| Formula | System | Method | Remark | Energy of the heaped or upright form less the flat-lying form [eV] |
|---|---|---|---|---|
| 5-atom Ta cluster on hydroxylated α-Al<sub>2</sub>O<sub>3</sub>(0001), with 15.3 bridging OH per nm² | unreacted with the surface | r2SCAN+rVV10 | this method missed its lab check; rests on an intact structure that is metastable against reacting with the surface; the flat form isn't level | -3.19 |
| adsorbed W cluster of 2 atoms on alpha-cristobalite SiO<sub>2</sub> (101) having 4.9 Si-CH<sub>3</sub> terminations per nm² | unreacted with the surface | HSE06+D3(BJ)//r2SCAN+rVV10 | the same calculation in r2SCAN+rVV10 missed its lab check | -0.09 |
| Nb_6 on monolayer h-BN | unreacted with the surface | rev-vdW-DF2 | the same calculation in r2SCAN+rVV10 missed its lab check | -1.30 |
| Mg_4 cluster adsorbed on Cu(111) | unreacted with the surface | r2SCAN+rVV10 | this method missed its lab check | 1.02 |
| Mn_6 cluster on 1L-WSe<sub>2</sub> | unreacted with the surface | PBEsol | the same calculation in r2SCAN+rVV10 missed its lab check; the flat form isn't level | -0.85 |
| 4-atom Au cluster on CH<sub>3</sub>-terminated Si(111), with one CH<sub>3</sub> per top-layer Si atom | unreacted with the surface | rev-vdW-DF2 | the same calculation in r2SCAN+rVV10 missed its lab check; may include a change of the surface itself; the flat form may be barely stable, or a saddle | -0.33 |
| Au_3 cluster on the clean Ti-terminated TiN(111) surface | unreacted with the surface | PBEsol | the same calculation in r2SCAN+rVV10 missed its lab check; the program warned about an electronic state; the slab's magnetism may be an artefact | 1.88 |
| cluster of 4 Rh atoms on Ru(0001) precovered with 0.25 ML of O at hcp sites in a (2×2) pattern | unreacted with the surface | PBEsol | the same calculation in r2SCAN+rVV10 missed its lab check; a larger cell may hold a lower, longer shape; rests on an intact structure that is metastable against reacting with the surface | 0.67 |
| a 2-atom Ru cluster on Pt(111) | unreacted with the surface | r2SCAN+rVV10 | this method missed its lab check; its magnetic state differs between methods | 2.48 |
| 5-atom Rh cluster on θ-TaN(0001) with a full layer of NH in the sites of the next N | unreacted with the surface | r2SCAN+rVV10 | this method missed its lab check; a lower flat form between the capping groups may have been missed; the program warned about an electronic state; the slab's magnetism may be an artefact; an idealized termination | -2.54 |
| a 5-atom Cu cluster on bare β-Si3N4(0001) | unreacted with the surface | r2SCAN+rVV10 | this method missed its lab check; the surface is metastable, as it has a lower form | 0.44 |
| 6-atom Co cluster on the bare TaC(100) surface | unreacted with the surface | r2SCAN+rVV10 | this method missed its lab check; a larger cell may hold a lower, longer shape | -0.03 |
| Pt_2 cluster on 1L-MoS<sub>2</sub> | unreacted with the surface | HSE06+D3(BJ)//r2SCAN+rVV10 | the same calculation in r2SCAN+rVV10 missed its lab check | 1.10 |
| 3-atom Ir cluster on the bare NiAl(110) surface | unreacted with the surface | RPBE | the same calculation in r2SCAN+rVV10 missed its lab check | 1.63 |